compound; space group; system; method; remark; energy of formation [eV]
Pd2CuSn; #123; neutral palladium-on-tin antisite (Pd_{Sn}), relative to the pure elements, supercell of 32 atoms; r2SCAN meta-GGA; -; 0.24
Zr3AlO; Cmcm; neutral O vacancy, 30-atom cell, from the pure elements; r2SCAN meta-GGA; -; 6.11
SrLaCuTe3; #2; neutral vacancy on the strontium sublattice (V_{Sr}), relative to the pure elements, supercell of 36 atoms; WC; doubtful: it includes the strain energy of another functional's geometry; 4.88
Sc6Se5S; C2/m; neutral Sc vacancy (site 2 of 2), 36-atom cell, from the pure elements; GGA-PBEsol; -; 1.28
CaIn6Sn; #123; neutral vacancy on the indium sublattice (V_{In}) (site 2 of 2), relative to the pure elements, supercell of 32 atoms; DFT-LDA; doubtful: it includes the strain energy of another functional's geometry; 0.87
La3Co2Sn7; P2/m; neutral Sn vacancy (site 1 of 4), 24-atom cell, from the pure elements; r2SCAN+rVV10; doubtful: it includes the strain energy of another functional's geometry; 1.28
BaPtAl6; P4/mmm; neutral Pt-on-Al antisite (5-fold site), 32-atom cell, from the pure elements; HSE06 hybrid DFT; doubtful: it includes the strain energy of another functional's geometry; -1.97
MgIn9Ga2; #123; neutral vacancy on the indium sublattice (V_{In}) (site 3 of 4), relative to the pure elements, supercell of 24 atoms; HSE06 hybrid DFT; doubtful: it includes the strain energy of another functional's geometry; 0.48
Zr3TiMo2N6; P-1; neutral Mo-on-Zr antisite (site 2 of 2), 36-atom cell, from the pure elements; MS-B86bl; doubtful: it includes the strain energy of another functional's geometry; 2.46
Hf4ZrC5; I4/mmm; neutral Hf interstitial, 50-atom cell, from the pure elements; PET-OMAD-S (machine-learned potential); -; 9.37
Hf4TaSSe9; P1; neutral Se vacancy (site 8 of 9), 30-atom cell, from the pure elements; r2SCAN+D3(BJ); -; 2.80
LaBiRu2O6; #44; neutral vacancy on the ruthenium sublattice (V_{Ru}), relative to the pure elements, supercell of 30 atoms; GGA-PBEsol; doubtful; -1.31